Computed values

SiH3SiH2SiH2 adsorbed on Si-terminated NbSi2(10-12) precovered with 13.7 Si per nm² (1.53 nm² cell) was studied in optB88-vdW//rev-vdW-DF2 (remark: the same calculation in rev-vdW-DF2 missed its lab check on clean surfaces; the layer has a lower arrangement that the search missed), where its formation energy (against SiH4(g) and H2(g)) equals -0.99 eV.
Within optB88-vdW//rev-vdW-DF2, atomic O adsorbed on Si-terminated TaSi2(10-12) precovered with 5.9 O per nm² (1.53 nm² cell) (remark: the same calculation in rev-vdW-DF2 missed its lab check on clean surfaces; the surface itself rearranges) is found to have a formation energy (against H2O(g) and H2(g)) of -1.89 eV and a change in adsorption energy from the clean surface (positive if weaker) of -0.24 eV.
Within r2SCAN+rVV10//rev-vdW-DF2, CH3CHCH on the Ni/Si-terminated NiSi(010) surface (b < a < c setting) (remark: the same calculation in rev-vdW-DF2 missed its lab check) is found to have a formation energy (against CH4(g) and H2(g)) of 1.90 eV.
CH2CH2OH(ads) on N(CH3)2-precovered Mo(110) with a N(CH3)2 areal density of 4.5 × 10^14 cm⁻² (1.12 nm² cell) was studied in RPBE//rev-vdW-DF2 (remark: the same calculation in rev-vdW-DF2 missed its lab check on clean surfaces; the layer rearranges into a higher form than its reference, and a lower one may exist), where its formation energy (against CH4(g), H2O(g) and H2(g)) equals 3.45 eV and its change in adsorption energy from the clean surface (positive if weaker) equals 1.26 eV.
Within r2SCAN+rVV10//rev-vdW-DF2, a chemisorbed N atom on acac-modified Ir(111) (ligand density 3.1 nm⁻²) (1.61 nm² cell, acac: acetylacetonate) (remark: the same calculation in rev-vdW-DF2 missed its lab check on clean surfaces; the layer rearranges into a lower form than its reference; the search may have missed a lower arrangement of the layer) is found to have a formation energy (against NH3(g) and H2(g)) of 0.80 eV.
Within RPBE//rev-vdW-DF2, Ta(NH3)Cp adsorbed on N-terminated ε-TaN(10-11) (remark: the same calculation in rev-vdW-DF2 missed its lab check) is found to have a formation energy (against Ta(s), CH4(g), NH3(g) and H2(g)) of 5.39 eV.
interstitial H near the interfaces of the ZrO2/SiO2 stack on Si(001) (0.3 Å into the amorphous SiO2 from interface 4, the lower (001) face of Si against SiO2, bonded to 1 O at charge +1, bonded to 1 Si at charge -1, Fermi level at the VBM of Si, against H2 molecules) was studied in HSE06 hybrid DFT (remark: one site in one model; not checked against measurements), where its formation energy (charge 0) equals 1.62 eV.
atomic C adsorbed on Al-terminated γ-TiAl(110) precovered with 15.3 Al per nm² (1.37 nm² cell) was studied in r2SCAN+rVV10//rev-vdW-DF2 (remark: the same calculation in rev-vdW-DF2 missed its lab check on clean surfaces; the slab's lower magnetic state isn't used), where its formation energy (against CH4(g) and H2(g)) equals 1.35 eV and its change in adsorption energy from the clean surface (positive if weaker) equals 0.01 eV.
interstitial molecular N2 in amorphous gallium zinc oxide (Ga:Zn = 1:2) (mean over sites beside voids, Fermi level at the conduction band minimum, against N2 gas) was studied in DD-PBE0 (remark: a learned potential made the glass; not checked against measurements; without dispersion), where its formation energy (charge 0) equals 0.55 eV.
near-interface oxygen vacancy in a-La2O3/a-HfO2 (5.7 Å into the amorphous La2O3 from interface 1, at a site bonded to 4 La, Fermi level at the VBM of amorphous La2O3, against O2 molecules) was studied in HSE06 hybrid DFT (remark: one site in one model; a nearby site is lower; a lower state of another sort isn't counted; not converged with the cell's size; not checked against measurements), where its formation energy (charge +1) equals 2.15 eV.
Within r2SCAN+rVV10//rev-vdW-DF2, Cu(CH3C(O)CHC(CH2)O)(acac) adsorbed on Al/Cu-terminated θ-CuAl2(101) (acac: acetylacetonate) (remark: the same calculation in rev-vdW-DF2 missed its lab check; some starts fell apart, so it may be short-lived) is found to have a formation energy (against Cu(s), CH4(g), H2O(g) and H2(g)) of 8.90 eV.
a Si vacancy near the interface of HfO2/SiO2 on Si0.75Ge0.25(001) strained to Si (4.5 Å into the Si0.75Ge0.25 from interface 4, the lower (001) face of Si0.75Ge0.25 against SiO2, at a site bonded to 1 Ge + 3 Si, Fermi level at the VBM of Si0.75Ge0.25, against Si) was studied in HISS (remark: one site in one model; includes a wider rearrangement of the stack; not checked against measurements), where its formation energy (charge 0) equals 3.98 eV.